{"formula": "Cu₂HgGeSTe₃", "sg": "#8", "xc": "r2SCAN", "remark": "doubtful: it includes the strain energy of another functional's geometry", "energy of formation [eV/atom]": -0.19}
{"formula": "IrBi2", "sg": "C2/m", "xc": "PBEsol", "remark": "without LO-TO splitting", "top optical phonon [cm-1]": 162}